## single Co adatom on the Al(111) surface alloy with 25 at.% In in the outermost layer
r2SCAN+rVV10 results
remark: the adatom is metastable, as it's lower once it enters or rearranges the surface; functionals disagree on its spin; the added element's arrangement is assumed
d(ad–Al), shortest, most stable site: 2.34 Å
adatom z coordinate at its ground-state site, with the clean surface's topmost atom at z = 0: 0.33 Å
adatom local spin magnetic moment, magnitude, by Hirshfeld analysis at the energetically most favorable site: 1.49 μB